Calculated properties

FeNb5 (space group P4/mmm, no. 123), ε_biax = +1.6% in the (001) plane; DFT-r2SCAN; net magnetic moment μ: 0.1 μ_B/atom